Compound & Space group & Method & Result \\
\hline
Sm₂InGe₂ & #127 & DFT-r2SCAN & C$_{11}$ 98.9 GPa; C$_{12}$ 48.2 GPa; C$_{13}$ 54.8 GPa; C$_{33}$ 134 GPa; C$_{44}$ 56.4 GPa; C$_{66}$ 32.6 GPa \\
CoFe$_5$ & P-1 & DFT-r2SCAN & volume 12 Å^3/atom \\
Y2Ag2SeS3 & Cm & DFT-HSE06 & computed band gap 2.0 eV \\
BiYK$_2$Te$_4$ & P2/m & r²SCAN+rVV10 & average volume of potassium atoms by Bader partitioning 22.5 Å^3; average volume of yttrium atoms by Bader partitioning 16.7 Å^3; average volume of bismuth atoms by Bader partitioning 26.3 Å^3; average volume of tellurium atoms by Bader partitioning 49.4 Å^3 \\